DFT results

* Pd1 Sn1 [P6/mmm, no. 191]: DFT (r2SCAN) density 9.075 g/cm^3, avg. NN distance r_NN 2.772 Å, lattice parameter along the a axis 5.666 Å, cell length c 4.445 Å, average of the 10 shortest interatomic distances from the Pd site 2.804 Å
* As1 Bi2 Zr3 [Cmcm, no. 63]: DFT (r2SCAN) density 9.104 g/cm^3, avg. NN distance r_NN 2.833 Å, lattice parameter along the a axis 3.690 Å, b-axis lattice constant 10.56 Å, cell length c 14.36 Å, average of the 7 shortest interatomic distances from the As site 2.853 Å
* Au1 Ca1 Ga3 [I4mm, no. 107]: DFT (PBEsol) density 7.581 g/cm^3, avg. NN distance r_NN 2.679 Å, lattice parameter along the a axis 4.161 Å, cell length c 11.29 Å, mean first-shell distance at the Ga site 2.729 Å
* Al1 Cu3 Ni3 Rh1 [R3m, no. 160]: DFT (r2SCAN) density 8.867 g/cm^3, avg. NN distance r_NN 2.415 Å, lattice parameter along the a axis 4.037 Å, cell length c 19.77 Å, average of the 14 shortest interatomic distances from the Rh site 2.641 Å